Formula  Space group  Case  Method  Remark  Result
OC(O)CC(O)CO adsorbed on Cu(111)  -  -  rev-vdW-DF2  this method missed its lab check; some starts fell apart, so it may be short-lived  E_form (ref. H₂O(g), CH₄(g), H₂(g)) 9.04 eV
low-density a-SiO₂  -  one He atom  r2SCAN on r2SCAN+rVV10 geometries  not checked against measurements; the glass is a bond-switching model; in some cells what the saddle joins is unconfirmed, or the top is approximate, as no saddle converged  gas permeation barrier, taken as the maximum insertion energy along the easiest path through the glass with respect to the free gas (median of 5 supercells) 0.02 eV; migration barrier from the lowest-energy site to the highest saddle point on the most favorable path through the glass, median across 5 simulation cells 0.02 eV
m-HfO₂  -  complex of carbon replacing oxygen and carbon replacing oxygen, charge +1, spin 1/2, on the O site with 3 Hf at a mean 2.08 Å and the O site with 3 Hf at a mean 2.08 Å, about C1 symmetry, nucleus: O with 4 Hf at 2.15 to 2.26 Å, 2.98 Å from the atom with the most spin  r2SCAN on HSE06 geometries  in a test radical the isotropic part was over 25% off the all-electron value  ¹⁷O isotropic hyperfine coupling constant -6.24 MHz; b(¹⁷O) in A∥ = a + 2b -3.17 MHz
ZrAl  #63  aluminum-on-zirconium antisite defect  RPBE + defect scattering theory  not checked against measurements  average residual resistivity per at.% over crystal directions, dilute limit 38.0 μΩ cm per at.%
low-density amorphous InGaZnO₄ (4.75 g/cm³)  -  O atom (bonded to 2 In and 1 Ga at 1.86 to 2.14 Å), defect-free, melt-quenched sample 8  r2SCAN  such values missed their lab check; a learned potential made the glass  ¹⁷O quadrupole coupling C_Q (eQV_zz/h) 4.75 MHz; electric field gradient asymmetry parameter 0.51
Hf(cyclo[CCHCHCHCH]) adsorbed on Si-terminated HfSi(210) (axes b < c < a)  -  -  r2SCAN+rVV10//rev-vdW-DF2  the same calculation in rev-vdW-DF2 missed its lab check  E_f [reference phases: Hf(s), CH₄(g), H₂(g)] 5.64 eV
monoclinic ZrO₂ (P21/c) alloyed with Ce at 6.25% of the metal sites  -  polar-phase (111) in-plane lattice, ε_∥ = +3%, this phase in its lowest-energy epitaxial orientation, single quasirandom Zr₃₀Ce₂O₆₄ supercell  HSE06 on r2SCAN+rVV10 geometries  not checked against measurements  highest occupied level relative to that of the polar Pca2_1 film, aligned at the anions -0.16 eV; CBO with respect to the polar Pca21 film, aligned at the anions 0.13 eV
bare W(110)  -  reaction EtSH → SEt* + H* (dissociative adsorption), 1.13 nm² cell  rev-vdW-DF2//r2SCAN+rVV10  r2SCAN+rVV10 missed its lab check on barriers  energy barrier measured from the adsorbed state 0.22 eV; ΔE_TS with reactants at infinite separation as reference -1.53 eV; reverse barrier 1.73 eV
zinc-blende AlSb  -  interstitial hydrogen atom, net charge -1 e  HSE06  -  radial distance R of the 2 nearest Al atoms from H 1.85 Å; shortest H–Sb interatomic distance 2.95 Å; 3rd to 4th shortest H–Al interatomic distance 2.99 Å; interatomic distance r between H and its 2nd–5th closest Sb atoms 3.14 Å; 6th shortest H–Sb interatomic distance 3.45 Å
elementary step CH₃CH₂C(O)CHCHCHCH* + O* → CH₃CH₂C(O)CHCHCHC* + OH* on Ru(0001)  -  -  r2SCAN+rVV10//rev-vdW-DF2  the same calculation in rev-vdW-DF2 missed its lab check  barrier height from the separately adsorbed reactants 1.62 eV
gas-phase reaction TiCl3(OEt) → TiCl2(OEt) + Cl  -  -  CCSD(T)//PBE0-D3(BJ)  -  bond dissociation enthalpy (BDE) at 298 K 389.6 kJ/mol
SiH₂Cl₂ on SiCl-covered, Si-terminated CoSi₂(111) (SiCl coverage 5.4 nm⁻²)  -  A = 1.12 nm²  RPBE//rev-vdW-DF2  the same calculation in rev-vdW-DF2 missed its lab check on clean surfaces  ΔE_ads (negative for stable adsorption) 0.32 eV; shift in adsorption energy vs. the clean surface (positive if weaker) 0.14 eV